Task: estimate the evGW0 from r²SCAN result for Ag3SbO4 (space group P4_1).
Answer: evGW0 direct band gap 1.67 eV